First-principles data

TiNiZn2 in I4/mmm; r²SCAN; unscreened free-carrier plasma energy ħω_p: 3.71 eV; lowest of the three principal unscreened plasma energies: 3.26 eV; lowest volume plasmon energy E$_p$: 14.60 eV; solar absorptance at zero transmittance: 45 %; daylight transmittance of a 10 nm film: 25 %; width of the hyperbolic region: 0.00 eV
ZrAg2Zn in F-43m; r²SCAN; unscreened free-carrier plasma energy ħω_p: 3.91 eV; lowest volume plasmon energy E$_p$: 11.72 eV; solar absorptance at zero transmittance: 47 %; daylight transmittance of a 10 nm film: 29 %; average imaginary part of the interband relative permittivity (800–2500 nm): 30
trigonal SnZn$_6$Ca$_2$ in P$\bar{3}$m1; r²SCAN; unscreened free-carrier plasma energy ħω_p: 4.68 eV; lowest volume plasmon energy E$_p$: 12.20 eV; −Re(ε)/Im(ε) at a wavelength of 633 nm: 0.92; solar absorptance at zero transmittance: 28 %; daylight transmittance of a 10 nm film: 22 %; width of the hyperbolic region: 0.00 eV
PaHCl in R-3m; r²SCAN+rVV10; unscreened free-carrier plasma energy ħω_p: 2.58 eV; lowest of the three principal unscreened plasma energies: 0.35 eV; lowest volume plasmon energy E$_p$: 11.75 eV; −Re(ε)/Im(ε) at a wavelength of 633 nm: 0.12; solar absorptance at zero transmittance: 55 %; daylight transmittance of a 10 nm film: 47 %
tetragonal In$_3$AuLa in I4mm; r²SCAN; unscreened free-carrier plasma energy ħω_p: 3.79 eV; lowest of the three principal unscreened plasma energies: 2.53 eV; lowest volume plasmon energy E$_p$: 11.49 eV; −Re(ε)/Im(ε) at a wavelength of 633 nm: 0.13; solar absorptance at zero transmittance: 39 %; daylight transmittance of a 10 nm film: 19 %
hexagonal AlCuMg$_{14}$ in P$\bar{6}$m2; r²SCAN; unscreened free-carrier plasma energy ħω_p: 5.36 eV; lowest of the three principal unscreened plasma energies: 5.27 eV; lowest volume plasmon energy E$_p$: 11.38 eV; −Re(ε)/Im(ε) at a wavelength of 633 nm: 2.7; solar absorptance at zero transmittance: 13 %; daylight transmittance of a 10 nm film: 21 %
orthorhombic ZnPt$_2$Mg$_2$Si in Ibam; r²SCAN; unscreened free-carrier plasma energy ħω_p: 4.99 eV; lowest of the three principal unscreened plasma energies: 4.02 eV; lowest volume plasmon energy E$_p$: 3.25 eV; optical transparency window width ΔE above the plasmon: 0.00 eV; −Re(ε)/Im(ε) at a wavelength of 633 nm: 0.57; solar absorptance at zero transmittance: 31 %
cubic Ru$_2$TaMg in Fm$\bar{3}$m; r²SCAN; unscreened free-carrier plasma energy ħω_p: 5.01 eV; lowest volume plasmon energy E$_p$: 19.62 eV; solar absorptance at zero transmittance: 46 %; daylight transmittance of a 10 nm film: 22 %; average imaginary part of the interband relative permittivity (800–2500 nm): 20
orthorhombic AgCu$_7$ in Pmmm; r²SCAN; unscreened free-carrier plasma energy ħω_p: 8.69 eV; −Re(ε)/Im(ε) at a wavelength of 633 nm: 1.4; solar absorptance at zero transmittance: 19 %; daylight transmittance of a 10 nm film: 41 %; width of the hyperbolic region: 0.00 eV; average imaginary part of the interband relative permittivity (800–2500 nm): 3.0
orthorhombic Ir$_2$La$_3$Ca in Ibam; r²SCAN; unscreened free-carrier plasma energy ħω_p: 2.48 eV; lowest of the three principal unscreened plasma energies: 2.11 eV; lowest volume plasmon energy E$_p$: 11.40 eV; −Re(ε)/Im(ε) at a wavelength of 633 nm: 0.08; solar absorptance at zero transmittance: 49 %; daylight transmittance of a 10 nm film: 43 %
cubic IrOsSc$_2$ in Fm$\bar{3}$m; r²SCAN; unscreened free-carrier plasma energy ħω_p: 7.10 eV; lowest volume plasmon energy E$_p$: 12.63 eV; −Re(ε)/Im(ε) at a wavelength of 633 nm: 0.01; solar absorptance at zero transmittance: 42 %; daylight transmittance of a 10 nm film: 32 %; average imaginary part of the interband relative permittivity (800–2500 nm): 4.1
BaAu2InS4 in I222; r²SCAN+rVV10; unscreened free-carrier plasma energy ħω_p: 2.10 eV; lowest of the three principal unscreened plasma energies: 1.92 eV; lowest volume plasmon energy E$_p$: 13.81 eV; solar absorptance at zero transmittance: 76 %; daylight transmittance of a 10 nm film: 79 %; width of the hyperbolic region: 0.00 eV
hexagonal RhHo$_2$Si$_3$ in P6$_3$/mmc; r²SCAN; unscreened free-carrier plasma energy ħω_p: 2.90 eV; lowest of the three principal unscreened plasma energies: 2.85 eV; lowest volume plasmon energy E$_p$: 16.59 eV; solar absorptance at zero transmittance: 48 %; daylight transmittance of a 10 nm film: 25 %; width of the hyperbolic region: 0.00 eV
rhombohedral BiCu$_4$P$_{10}$ in R3m; r²SCAN; unscreened free-carrier plasma energy ħω_p: 2.51 eV; lowest of the three principal unscreened plasma energies: 1.98 eV; lowest volume plasmon energy E$_p$: 18.38 eV; solar absorptance at zero transmittance: 60 %; daylight transmittance of a 10 nm film: 36 %; width of the hyperbolic region: 0.00 eV
orthorhombic InNi$_3$As in Pmmn; r²SCAN; unscreened free-carrier plasma energy ħω_p: 4.31 eV; lowest of the three principal unscreened plasma energies: 2.94 eV; lowest volume plasmon energy E$_p$: 16.00 eV; −Re(ε)/Im(ε) at a wavelength of 633 nm: 0.13; solar absorptance at zero transmittance: 42 %; daylight transmittance of a 10 nm film: 32 %
orthorhombic MoTi in Cmmm; r²SCAN; unscreened free-carrier plasma energy ħω_p: 6.99 eV; lowest of the three principal unscreened plasma energies: 6.81 eV; lowest volume plasmon energy E$_p$: 10.73 eV; −Re(ε)/Im(ε) at a wavelength of 633 nm: 0.24; solar absorptance at zero transmittance: 33 %; daylight transmittance of a 10 nm film: 18 %
LaMg5Cu2 in Immm; r²SCAN; unscreened free-carrier plasma energy ħω_p: 5.14 eV; lowest of the three principal unscreened plasma energies: 4.47 eV; lowest volume plasmon energy E$_p$: 10.88 eV; −Re(ε)/Im(ε) at a wavelength of 633 nm: 1.0; solar absorptance at zero transmittance: 28 %; daylight transmittance of a 10 nm film: 32 %
monoclinic Ga$_3$Ni$_2$Ca$_4$ in C2/m; r²SCAN; unscreened free-carrier plasma energy ħω_p: 3.38 eV; lowest of the three principal unscreened plasma energies: 2.74 eV; lowest volume plasmon energy E$_p$: 12.02 eV; −Re(ε)/Im(ε) at a wavelength of 633 nm: 0.46; solar absorptance at zero transmittance: 39 %; daylight transmittance of a 10 nm film: 37 %
V5MnRu4 in P4/mmm; r²SCAN; unscreened free-carrier plasma energy ħω_p: 4.73 eV; lowest of the three principal unscreened plasma energies: 3.55 eV; lowest volume plasmon energy E$_p$: 10.83 eV; solar absorptance at zero transmittance: 37 %; daylight transmittance of a 10 nm film: 14 %; width of the hyperbolic region: 0.00 eV
NiBe in Pm-3m; r²SCAN; unscreened free-carrier plasma energy ħω_p: 6.53 eV; −Re(ε)/Im(ε) at a wavelength of 633 nm: 0.28; solar absorptance at zero transmittance: 35 %; daylight transmittance of a 10 nm film: 27 %; average imaginary part of the interband relative permittivity (800–2500 nm): 22
hexagonal Ni$_5$Si$_3$ in P6$_3$/mcm; r²SCAN; unscreened free-carrier plasma energy ħω_p: 3.62 eV; lowest of the three principal unscreened plasma energies: 3.11 eV; lowest volume plasmon energy E$_p$: 19.49 eV; solar absorptance at zero transmittance: 47 %; daylight transmittance of a 10 nm film: 26 %; width of the hyperbolic region: 0.00 eV
rhombohedral RhLa$_2$Te in R$\bar{3}$m; r²SCAN+rVV10; unscreened free-carrier plasma energy ħω_p: 3.59 eV; lowest of the three principal unscreened plasma energies: 3.47 eV; lowest volume plasmon energy E$_p$: 11.57 eV; solar absorptance at zero transmittance: 60 %; daylight transmittance of a 10 nm film: 34 %; width of the hyperbolic region: 0.00 eV
tetragonal Zn$_2$TiSc in P4/mmm; r²SCAN; unscreened free-carrier plasma energy ħω_p: 3.36 eV; lowest of the three principal unscreened plasma energies: 2.86 eV; lowest volume plasmon energy E$_p$: 14.23 eV; solar absorptance at zero transmittance: 48 %; daylight transmittance of a 10 nm film: 22 %; width of the hyperbolic region: 0.00 eV
monoclinic RhLa$_4$Te$_2$Se in P2/m; r²SCAN+rVV10; unscreened free-carrier plasma energy ħω_p: 2.24 eV; lowest of the three principal unscreened plasma energies: 1.63 eV; lowest volume plasmon energy E$_p$: 13.31 eV; solar absorptance at zero transmittance: 64 %; daylight transmittance of a 10 nm film: 52 %; width of the hyperbolic region: 0.00 eV
tetragonal In$_2$ZnMg$_6$ in P4$_2$/mnm; r²SCAN; unscreened free-carrier plasma energy ħω_p: 6.71 eV; lowest volume plasmon energy E$_p$: 11.40 eV; −Re(ε)/Im(ε) at a wavelength of 633 nm: 2.0; solar absorptance at zero transmittance: 14 %; daylight transmittance of a 10 nm film: 17 %; width of the hyperbolic region: 0.00 eV
tetragonal Pd$_2$Rh$_5$Cr in I4/mmm; r²SCAN; unscreened free-carrier plasma energy ħω_p: 6.29 eV; lowest of the three principal unscreened plasma energies: 5.52 eV; lowest volume plasmon energy E$_p$: 8.93 eV; −Re(ε)/Im(ε) at a wavelength of 633 nm: 0.73; solar absorptance at zero transmittance: 22 %; daylight transmittance of a 10 nm film: 12 %
monoclinic Nb$_2$CuTe$_4$ in Pm; r²SCAN; unscreened free-carrier plasma energy ħω_p: 2.14 eV; lowest of the three principal unscreened plasma energies: 1.25 eV; lowest volume plasmon energy E$_p$: 18.04 eV; solar absorptance at zero transmittance: 59 %; daylight transmittance of a 10 nm film: 38 %; width of the hyperbolic region: 0.00 eV
trigonal AlLaSi$_2$ in P$\bar{3}$m1; r²SCAN; unscreened free-carrier plasma energy ħω_p: 3.78 eV; lowest of the three principal unscreened plasma energies: 1.53 eV; lowest volume plasmon energy E$_p$: 14.45 eV; solar absorptance at zero transmittance: 47 %; daylight transmittance of a 10 nm film: 30 %; width of the hyperbolic region: 0.58 eV
tetragonal Zn$_4$Pt in I4/m; r²SCAN; unscreened free-carrier plasma energy ħω_p: 6.70 eV; lowest of the three principal unscreened plasma energies: 6.47 eV; lowest volume plasmon energy E$_p$: 15.19 eV; −Re(ε)/Im(ε) at a wavelength of 633 nm: 0.70; solar absorptance at zero transmittance: 30 %; daylight transmittance of a 10 nm film: 23 %
orthorhombic CoLa$_2$ in Pnma; r²SCAN; unscreened free-carrier plasma energy ħω_p: 2.83 eV; lowest of the three principal unscreened plasma energies: 2.74 eV; lowest volume plasmon energy E$_p$: 10.31 eV; solar absorptance at zero transmittance: 44 %; daylight transmittance of a 10 nm film: 17 %; width of the hyperbolic region: 0.00 eV
orthorhombic Ga$_3$Zn$_3$Zr$_2$ in Pmmm; r²SCAN; unscreened free-carrier plasma energy ħω_p: 5.25 eV; lowest of the three principal unscreened plasma energies: 4.77 eV; lowest volume plasmon energy E$_p$: 14.98 eV; solar absorptance at zero transmittance: 47 %; daylight transmittance of a 10 nm film: 18 %; width of the hyperbolic region: 0.00 eV
orthorhombic Bi$_8$Au$_2$Rh$_3$ in Cmmm; r²SCAN+rVV10; unscreened free-carrier plasma energy ħω_p: 4.10 eV; lowest of the three principal unscreened plasma energies: 3.77 eV; lowest volume plasmon energy E$_p$: 14.25 eV; −Re(ε)/Im(ε) at a wavelength of 633 nm: 0.19; solar absorptance at zero transmittance: 37 %; daylight transmittance of a 10 nm film: 20 %